Computed values

Within r2SCAN, CsRhS2 (R3m, No. 160) is found to have a formation energy from the elements of -0.89 eV per atom.